Computed values

With r2SCAN meta-GGA, we obtain for EuSi2 (P6/mmm) (remark: not the ground state; doubtful: differences from other cells or methods may come from unequal k-meshes, smearings or other settings; without LO-TO splitting) a maximum zone-center phonon frequency (no LO-TO splitting) of 417 1/cm.

With PET-OMat-S (machine-learned potential), we obtain for quaternary Heusler CrFeCoGe (F-43m) a bulk elastic modulus of 207 GPa.

Calculations on α-NaFeO2-type HfSrN₂ (under biaxial strain of +1% in the (0001) plane) with DFT (PBEsol) yield a theoretical VBM–CBM gap of 0.3 eV.

Calculations on WRh4Al3 (P4/mmm) with r2SCAN+SOC yield an atomic volume of 14 A^3/atom.

Calculations on FeV₃Nb₂ (R3̄m) (under biaxial strain of -1.5% in the (0001) plane) with SCAN yield a theoretical VBM–CBM gap of 0.0 eV.

With r2SCAN meta-GGA, we obtain for Fe₂LuSi₂ (I4/mmm) (remark: without LO-TO splitting) a maximum zone-center phonon frequency (no LO-TO splitting) of 442 1/cm.

With DFT (PBEsol), we obtain for La₂CF₂ (P3̄m1) a ΔEf of -2.3 eV per atom.

Calculations on SnNiHf (P6₃/mmc) with DFT (PBEsol) yield a c-axis resistivity scaling figure of merit (ρ0λ) of 4.231 10⁻¹⁶ Ω m².

Calculations on Zn₂CdMg₅O₈ (P4/mmm) with DFT (PBEsol) yield a hole effective mass mh* harmonically averaged over directions of 0.617 m_e, a Voigt–Reuss–Hill shear modulus of 90.14 GPa, a modulus of elasticity (Hill average) of 227.7 GPa, a single-crystal elastic constant C11 of 293.4 GPa and a single-crystal elastic constant C12 of 82.14 GPa.

Calculations on Ba4LiZn3Ge4 (I-42m) with r2SCAN meta-GGA yield a calculated density of 5.396 g/cm3, a mean NN distance of 2.895 Å, an a-axis length of 6.465 Å, a lattice constant c of 15.36 Å and an avg. NN distance at the Li site (4 neighbors) of 2.759 Å.

With PET-OMat-S (machine-learned potential), we obtain for Pd₂SrP₄ (I4/mmm) a single-crystal elastic constant C44 of 32.39 GPa, a Hill-averaged Poisson ratio of 0.326, a speed of sound (longitudinal, polycrystalline) of 5.265 km/s, a transverse acoustic velocity vT in polycrystalline form of 2.674 km/s and a θD from elastic constants of 330.5 K.

With GFN1-xTB (tight binding), we obtain for epsilon-TiO (under biaxial strain of +3% in the (0001) plane) a density of electronic states g(E) within roughly 0.2 eV on either side of the Fermi level of 1.016 states/eV per atom and an avg. in-plane stress (+ = tension) of 9.466 GPa.

With BEEF-vdW, we obtain for SnCa₂SiAs₄ (I4̄) an atomic volume of 28 A^3/atom.

With HISS, we obtain for GaB2N2P (P3m1) (on the lattice of AlB2N2P) (remark: doubtful) a density of electronic states g(E) within roughly 0.4 eV on either side of the Fermi level of 0.077 states/eV per atom.

With HSE06 hybrid DFT, we obtain for CsKNaAs (P-3m1) an atomic volume of 38 A^3/atom.

Calculations on Al₅Ir (I4/mcm) with r2SCAN+rVV10 yield an atomic volume of 17 A^3/atom.